First-principles data

Task: estimate the r2SCAN result for Sc4Hf4CoIr3Cu4 (P-43m) (remark: doubtful: it includes the strain energy of another functional's geometry).
Answer: formation energy referenced to the F-43m phases of ScHfIrCu and ScHfCoCu 9.589 meV atom⁻¹